Simulation summary

| Compound | Symmetry | Theory | Remark | c [Å] |
|---|---|---|---|---|
| Na<sub>2</sub>LiSbSe<sub>4</sub> | I-4, No. 82 | PBEsol | doubtful | 7.985 |